{"formula": "orthorhombic Sr₃PdAs₂", "sg": "Pnma", "case": "Cᵢ defect", "xc": "the study of a defect (r2SCAN+rVV10, against HSE06's band edges)", "defect formation energy for a midgap Fermi level, minimized over the allowed atomic chemical potentials [eV]": 2.88, "interstitial E_f at E_F = E_g/2 (elemental chemical potential) [eV]": 2.88}
{"formula": "tetragonal Ta₂Ga", "sg": "P4₂/mnm", "xc": "r2SCAN", "modulus of elasticity in shear [GPa]": 106, "E-modulus [GPa]": 268}
{"formula": "orthorhombic TaFeB₃", "sg": "Cmcm", "xc": "r2SCAN", "site magnetic moment (max.) [μ_B]": 1.70, "volume magnetization μ_0M [T]": 0.00, "magnitude of the spin polarization at the Fermi level [%]": 0.00, "energy of the lowest non-ferromagnetic order relative to the ferromagnetic state [meV per magnetic atom]": -61}
{"formula": "orthorhombic Cu₂ZnSiTe₂S₂(113) slab", "sg": "Fmm2", "xc": "r2SCAN", "surface energy γ [J/m^2]": 0.38}
{"formula": "orthorhombic Cu₂CdSnTe₂S₂(001) slab", "sg": "Fmm2", "xc": "r2SCAN+rVV10", "surface energy γ [J/m^2]": 0.43}
{"formula": "trigonal La₄Se₂Cl₃", "sg": "P-3m1", "xc": "r2SCAN+rVV10", "density [g cm⁻³]": 5.41, "signed distance to the hull of all other phases (positive above) [meV per atom]": 35, "cohesive energy E_c [eV per atom]": 5.18, "density of states at the Fermi level [per eV per atom]": 0.46}
{"formula": "MgFe2Ti2Sn(PO4)6", "sg": "R3", "xc": "r2SCAN+U", "theoretical band-gap energy [eV]": 1.73}
{"formula": "orthorhombic CaNiIr", "sg": "Imma", "case": "neutral V_Ni defect", "xc": "r2SCAN", "vacancy-induced change in total magnetic moment [μ_B]": 1.13}
{"formula": "triclinic PdMo₇Se₁₆", "sg": "P1", "xc": "r2SCAN+rVV10", "modulus of elasticity in shear [GPa]": 27, "E-modulus [GPa]": 68}
{"formula": "monoclinic CuNb₄Te₂Se₆", "sg": "C2/m", "xc": "r2SCAN", "surface energy γ of the lowest-energy face in its most stable termination [J/m^2]": 0.04, "electron work function for the energetically most favorable surface orientation and termination [eV]": 5.31}
{"formula": "wurtzite-stannite Cu₂CdSiSe₄", "xc": "HSE06", "theoretical direct band gap [eV]": 1.58, "theoretical electronic band gap E_g with SOC included [eV]": 1.53}
{"formula": "triclinic Cu₂ZnSiSe₂S₂", "sg": "P1", "xc": "r2SCAN", "theoretical band-gap energy [eV]": 1.54}
{"formula": "triclinic Li₉Mn₇O₁₆", "sg": "P-1", "xc": "r2SCAN+U", "average volume per atom [Å3/atom]": 8.9}
{"formula": "tetragonal Zr₂Pd₉Hg", "sg": "P4/mmm", "xc": "r2SCAN", "average volume per atom [Å3/atom]": 16.1}
{"formula": "trigonal BiGaTeO₆(10-10) slab", "sg": "P312", "xc": "r2SCAN+rVV10", "surface energy γ [J/m^2]": 1.11}
{"formula": "hexagonal Mo₂Ge₂C", "sg": "P6₃/mmc", "xc": "r2SCAN", "average volume per atom [Å3/atom]": 14.7}